## Sn5As4Se in C2/m
DFT-r2SCAN results
interband imaginary permittivity ε″ at 0.5 eV: 65
interband imaginary permittivity ε″ at 0.75 eV: 16
interband imaginary permittivity ε″ at 1 eV: 7.2
interband imaginary permittivity ε″ at 1.25 eV: 6.4
interband imaginary permittivity ε″ at 1.5 eV: 14
interband imaginary permittivity ε″ at 2 eV: 45

## Ba4In6Bi7 in Im-3m
r2SCAN+rVV10 results
interband imaginary permittivity ε″ at 0.5 eV: 80
interband imaginary permittivity ε″ at 0.75 eV: 69
interband imaginary permittivity ε″ at 1 eV: 50
interband imaginary permittivity ε″ at 1.25 eV: 37
interband imaginary permittivity ε″ at 1.5 eV: 28
interband imaginary permittivity ε″ at 2 eV: 22

## SmCu3Fe4O12 in Im-3
r2SCAN+U results
energy offset ΔE to the next same-spin valence band: 0.00 eV

## SrYPt4Si4 in P4mm
DFT-r2SCAN results
per-atom electron population of the occupied Y(4d) states: 2.1
band center ε_4d − EF of occupied Y states: -2.94 eV
per-atom electron population of the occupied Pt(5d) states: 9.0
band center ε_5d − EF of occupied Pt states: -4.41 eV
per-atom electron population of the occupied Si(3p) states: 2.9
band center ε_3p − EF of occupied Si states: -4.11 eV

## Y2ZnTiO6 in R3
DFT-r2SCAN results
atomic volume: 11.9 Å3/atom

## K2Te4O9 in P2_1/c
DFT-r2SCAN results
average Bader volume of K: 20.3 Å^3
average Bader volume of Te: 18.8 Å^3
average Bader volume of O: 16.0 Å^3

## PbHgPaBr6 in P-31c
r2SCAN+rVV10 results
E_VBM − E_VBM(opposite spin): 0.57 eV
opposite-spin conduction band edge above the CBM: 0.36 eV

## Zn(BH4)2 in I4_122
r2SCAN+SOC results
spin splitting of the valence band: 0.00 meV
spin-orbit-induced spin splitting in the conduction band: 0.00 meV